Computed values

## HC(NH<sub>2</sub>)<sub>2</sub>SnBr<sub>3</sub> (space group Amm2)
HSE06 with spin-orbit coupling results
share of the conduction edge's spins on one axis in HSE06: 99 %
spin splitting at the conduction edge in HSE06: 75 meV
split-off energy of the conduction edge in HSE06: 0.496 eV
band gap with spin-orbit coupling in HSE06: 1.01 eV
share of the valence edge's spins on one axis in HSE06: 64 %
spin splitting at the valence edge in HSE06: 19 meV

## LiZrS2 (space group R-3m)
r²SCAN+rVV10, from the optical spectrum results
plasma energy of the free electrons: 4.32 eV